DFT results

LuSc₃O₆ (lutetium scandium oxide) in No. 148 by DFT (LDA) -> electron band mass 1.29 mₑ
Ba₆TiO₈ (barium titanium oxide) in No. 225 by DFT-PBEsol -> electron band mass 0.63 mₑ
BeCdZn2S4 in Amm2 by DFT-r2SCAN -> electron band mass 0.22 mₑ
Ca2Zr2PbGeO10 in P1 by DFT (LDA) -> electron band mass 0.73 mₑ
InO₃Sb in No. 160 by DFT-PBEsol -> electron band mass 0.44 mₑ
Cd₂HgSTe₂ in No. 5 by DFT-r2SCAN (remark: doubtful) -> electron band mass 0.34 mₑ
Cs2BiOF5 in I4mm by DFT-r2SCAN -> electron band mass 1.28 mₑ
K₂NaBr₃ (potassium sodium bromide) in No. 71 by TASK -> electron band mass 0.44 mₑ
CaO₆Sb₂Sn in No. 146 by DFT-r2SCAN (remark: doubtful) -> electron band mass 0.64 mₑ
CuLuSSe₂Sr in No. 36 by DFT-r2SCAN -> electron band mass 0.60 mₑ
AlAsO₄ in No. 65 by PBEsol+D3 -> electron band mass 0.29 mₑ
ordered Mg₀.₅Hg₀.₅S in No. 160 by LMBJ -> electron band mass 0.23 mₑ